{"compound": "bare C54-phase TiSi2(001)", "system": "F atom (bonded to Ti of the surface) of reacted CF2 (split into CF (on Si and Ti) and F (on Ti)), adsorbed at an areal density of 0.64/nm²", "method": "PBEsol ΔSCF on r2SCAN+rVV10 geometries", "remark": "its lab check passed, but had no case like this; the thin slab distorts; the surface is metastable, as it has a lower form; other products may be lower", "E_B(F 1s) (E_F = 0, calibrated to one experimental line) [eV]": 683.83}
{"compound": "bare In0.5Ga0.5As(110)", "system": "F atom (bonded to 2 In of the surface) of reacted ClF3 (split into Cl (on As and In), F (on Ga), F (on In) and F (on Ga and In)), coverage 0.69 per nm²", "method": "PBEsol ΔSCF on r2SCAN+rVV10 geometries", "remark": "its lab check passed, but had no case like this; the alloy is an ordered stand-in; other products may be lower", "F 1s binding energy (referenced to the vacuum level of the adsorbate-free surface, calibrated to one measured line) [eV]": 688.86}
{"compound": "surface-fluorinated (-111)-oriented monoclinic HfO2 (fluorine areal density 18.3 nm⁻²)", "system": "surface F atom (bonded to 2 Hf; 0.3 Å below the adsorbate-free surface's top heavy atom; one of 3 alike) beside intact adsorbed Ta(NMe2)5, adsorbed at an areal density of 0.76/nm²", "method": "HSE06 ΔSCF on r2SCAN+rVV10 geometries", "remark": "its lab check passed, but had no case like this; the surface is metastable, as it has a lower form; a bond of the surface opens", "F 1s binding energy (referenced to the vacuum level of the adsorbate-free surface, calibrated to one measured line) [eV]": 692.45}
{"compound": "clean Mo(110) surface", "system": "F atom (bonded to C, and to Mo of the surface; one of 2 alike) of intact adsorbed CF2, adsorbed at an areal density of 0.89/nm²", "method": "r2SCAN ΔSCF on r2SCAN+rVV10 geometries", "remark": "its lab check passed, but had no case like this; at best metastable, as a reacted form is lower", "E_B(F 1s) (E_F = 0, calibrated to one experimental line) [eV]": 686.05}
{"compound": "α-cristobalite SiO2(101) with 4.9 F per nm²", "system": "F atom (in CF2; bonded to C; one of 2 alike) of reacted CF2 (turned into CF3 (with F from the slab, on Si)), coverage 0.61 per nm²", "method": "r2SCAN ΔSCF on r2SCAN+rVV10 geometries", "remark": "its lab check passed, but had no case like this; other products may be lower", "F 1s binding energy (referenced to the vacuum level of the adsorbate-free surface, calibrated to one measured line) [eV]": 693.67}
{"compound": "bare TiN(100)", "system": "F atom (bonded to Ta) of intact adsorbed TaF5, coverage 0.86 per nm²", "method": "r2SCAN ΔSCF on r2SCAN+rVV10 geometries", "remark": "its lab check passed, but had no case like this", "E_B(F 1s) (E_F = 0, calibrated to one experimental line) [eV]": 684.91}
{"compound": "Ru(0001) surface with a 1/4 ML p(2×2) oxygen adlayer in hcp hollow sites", "system": "F atom (bonded to S, and to Ru of the surface; one of 2 alike) of intact adsorbed SF4, adsorbed at an areal density of 0.99/nm²", "method": "PBEsol ΔSCF on r2SCAN+rVV10 geometries", "remark": "its lab check passed, but had no case like this; at best metastable, as a reacted form is lower; a bond of the surface opens", "E_B(F 1s) (E_F = 0, calibrated to one experimental line) [eV]": 683.93}
{"compound": "hydroxylated anatase TiO2(001), with 4.7 terminal OH per nm²", "system": "F atom (bonded to Hf) of intact adsorbed HfF4, coverage 0.78 per nm²", "method": "r2SCAN ΔSCF on r2SCAN+rVV10 geometries", "remark": "its lab check passed, but had no case like this; the real surface's full reconstruction is left out", "F 1s binding energy (referenced to the vacuum level of the adsorbate-free surface, calibrated to one measured line) [eV]": 689.70}